{"compound": "ordered Ta0.5Nb0.5C", "space_group": "C2/m, monoclinic", "method": "r2SCAN meta-GGA", "heat of formation [eV atom⁻¹]": -0.72}
{"compound": "TaAsSe", "space_group": "P4/nmm", "method": "HSE06 hybrid DFT", "remark": "doubtful: it includes the strain energy of another functional's geometry", "heat of formation [eV atom⁻¹]": -0.27}